Simulation summary

Within r²SCAN, CaFeTeO6 (space group C2) is found to have a B0 of 108 GPa.

Within r²SCAN, the (10-11) surface plane of WRe3 (space group P-6m2, hexagonal) is found to have a surface energy of 3.25 J m⁻².

Within r2SCAN+rVV10, BiInS3 (space group P21/m, monoclinic) is found to have a density ρ of 5.62 g/cm3, a decomposition energy ΔEd (compound minus competing phases) of 29 meV/atom and a cohesive energy per atom of 3.46 eV per atom.

LiNiMnO4 (space group Imma, orthorhombic) (temperature: 300) was studied in HSE06 (remark: without scattering by spins), where its lattice contribution to the thermal conductivity at 300 K, maximum over all directions (Boltzmann transport, HSE06) equals 25.84 W m⁻¹ K⁻¹, its mean phonon thermal conductivity κph at 300 K for isotopically pure material (Boltzmann transport, HSE06) equals 23.70 W m⁻¹ K⁻¹, its lattice thermal conductivity along the a axis at 300 K from the Boltzmann transport equation with HSE06 equals 24.55 W m⁻¹ K⁻¹, its κph,b (300 K, HSE06 BTE) equals 25.84 W m⁻¹ K⁻¹ and its phonon thermal conductivity along c at 300 K from Boltzmann transport calculations with the HSE06 hybrid functional equals 19.14 W m⁻¹ K⁻¹.

TaIr2 (space group Cmcm, orthorhombic) was studied in r²SCAN, where its formation enthalpy equals -0.54 eV per atom.

M'-type gadolinium orthotantalate was studied in HSE06 (remark: without scattering by spins), where its lattice thermal conductivity along the a axis at 300 K from the Boltzmann transport equation with HSE06 equals 7.12 W m⁻¹ K⁻¹, its κph,b (300 K, HSE06 BTE) equals 4.34 W m⁻¹ K⁻¹, its phonon thermal conductivity along c at 300 K from Boltzmann transport calculations with the HSE06 hybrid functional equals 7.16 W m⁻¹ K⁻¹, its mean phonon thermal conductivity κph at 300 K for isotopically pure material (Boltzmann transport, HSE06) equals 6.28 W m⁻¹ K⁻¹ and its lattice contribution to the thermal conductivity at 300 K, maximum over all directions (Boltzmann transport, HSE06) equals 7.84 W m⁻¹ K⁻¹.

Within phonons at Γ and the response to a field (r2SCAN), CaBi4O9 (space group P2/c, monoclinic) is found to have a low-frequency dielectric constant used as input to AMSET of 25.5 and an effective polar optical phonon energy of 44 meV.

Within r²SCAN, SrCa(O2)2 (space group C2, monoclinic) (remark: with a line 77% as strong at 272 cm⁻¹) is found to have a phonon frequency ω of the strongest Raman-active mode with 120 < ω < 400 cm⁻¹ of 302 cm^-1.

Within HSE06, SmMoO4F (space group P21/c, monoclinic) (remark: 4f levels left out) is found to have a calculated band gap Eg of 5.49 eV.

spinel ZnIn2O4 (space group Fd-3m) was studied in G0W0 from r2SCAN (with r2SCAN's spin-orbit coupling added), where its calculated direct QP gap minus fundamental QP gap (G_0W_0, SOC included) equals 0.04 eV.

Within r2SCAN+rVV10, for the best-conducting or the mean polarisation, In3Te2Se2 (space group R-3m, rhombohedral) is found to have a ħω at interband Im ε = 1 (best-conducting or mean polarization) of 0.81 eV.

Ti4MoCo3 (space group P4/mmm, tetragonal) was studied in r²SCAN (remark: the magnetic order is undecided), where its net magnetization equals 0.26 μB per atom.